First-principles data

Task: estimate the r2SCAN+rVV10 result for the band of the O-H stretch of weakly hydrogen-bonded OH bonded to Si (the 2nd highest in wavenumber of 3 such; one mode per cell) at the reacting site after the step Hf-O-H* + ZrCl4 → Hf-O-ZrCl3* + HCl (earlier: HfCl4 binds at O-H and loses Cl as HCl, then H2O replaces the grafted group's Cl with OH, releasing HCl (three times)) on α-cristobalite SiO2(101) with a single-silanol density of 4.9 nm⁻² (1.6 nm² cell) (remark: such values missed their lab check in r2SCAN+rVV10; the product may have lower forms).
Answer: harmonic wavenumber 3695 cm-1 and harmonic wavenumber after deuteration (H → D) 2690 cm-1